First-principles data

| crystal | space group | functional | result | expt. |
|---|---|---|---|---|
| rhombohedral TiSnO₂ | R3̄m, no. 166 | r2SCAN+U+rVV10 | formation energy -2.28 eV per atom | - |
| tetragonal CdGa₂Te₄ | P4̄2₁m, no. 113 | r2SCAN meta-GGA | density 5.55 g/cm³; cohesive energy 2.70 eV/atom | CdGa2Te4 (defect chalcopyrite, I-4): density 5.77 g/cm³ |
| ZnTa2N4 | P-3m1 | r2SCAN meta-GGA | formation energy -0.79 eV per atom | - |
| Cu3Ti2Ru2O12 | Pn-3 | r2SCAN+U | net magnetic moment 0.16 μB per atom | - |